β-TaNO (P21/c), neutral O vacancy, 24-atom cell, from the pure elements; SevenNet-l3i5 (machine-learned potential); E_f 5.59 eV